Computed values

According to GGA-PBEsol, Zr2Ir3Pt3 [Pmmm] has a net magnetization of 0.0 μB per atom. According to r²SCAN, CuGaSi2 [P3m1, no. 156] has a net magnetization of 0.0 μB per atom.